DFT results

crystal  case  method  remark  result
2nd intermediate of water cleaving the Si–O bond of Si(OH)2F–OSi(OH)3 (cluster model, SiO2) in aqueous solution  4 further explicit waters, in pure water, associative path; at this point: adduct  ωB97M-V/SMD//B3LYP-D4  -  bond order (Wiberg) of the Si–O linkage to the departing fragment 0.65; IAO charge on the central Si atom 1.92 e; partial charge on the leaving oxygen from intrinsic atomic orbital analysis -1.03 e
a single Ga adatom on bare cubic TaN(100), distorted  -  RPBE  the same calculation in r2SCAN+rVV10 missed its lab check on barriers; a soft, vacancy-free slab, unlike the real crystal  lowest hopping diffusion barrier 0.346 eV; hopping diffusion barrier along the second easiest direction 0.415 eV
GaAs(110) surface without adsorbates  reaction Sn (adatom) + Ga (top layer) → Sn (top layer) + Ga (adatom) (incorporation of an adatom), 1.35 nm² cell  r2SCAN+rVV10  -  average Sn adatom–substrate bond length 3.01 Å; avg. Sn-host bond distance (top-layer site) 2.78 Å
an extra Ir atom in amorphous LaAlO3  charge +1, mean over cells  PBEsol on r2SCAN geometries  not checked against measurements; a learned potential made the glass; an electronic state is unsure; a saddle is unconfirmed  barrier to diffuse 10 Å from its lowest-energy site 3.05 eV